crystal  system  theory  remark  XPS chemical shift ΔEb of the In 3d level relative to its mean in the defect-free film [eV]
a-InGaZnO₄ (low density, 4.75 g/cc)  In atom (neighbours O at 2.10, 2.17, 2.19 and 2.20 Å; H at 1.75 Å; nearest metal Ga at 2.95 Å; 1.75 Å from the defect) at interstitial H (charge -1; as H on metal; nearest metals In at 1.7 Å, Ga at 2.8 Å, Ga at 3.5 Å and Zn at 3.7 Å)  LAK ΔSCF on r²SCAN geometries  not checked against measurements; a learned potential made the glass; usually not the lowest form at this charge; without the cell's charged background, about 0.2 eV higher per unit of positive charge  -0.59
amorphous In-Ga-Zn oxide (In:Ga:Zn = 3:1:2)  In atom (with a share of the trapped electrons; neighbours O at 2.03, 2.17 and 2.17 Å; nearest metal In at 2.67 Å; 4.28 Å from the defect) at interstitial H (charge -1; as a hydroxyl; nearest metals Zn at 2.5 Å, Ga at 2.6 Å, Zn at 2.6 Å, Zn at 2.6 Å and In at 2.7 Å)  r²SCAN ΔSCF  not checked against measurements; a learned potential made the glass; it may ionize in a larger cell; metals trap two of the electrons, and in HSE06 such forms are almost never as stable as charge +1; includes a lasting rearrangement of the glass; without the cell's charged background, about 0.2 eV higher per unit of positive charge  -0.33